Calculated properties

compound, symmetry, theory, Pb–neighbour distance averaged over the 4 closest atoms [angstrom]
MgPb2ZnTe4, Cm, PBE, 3.215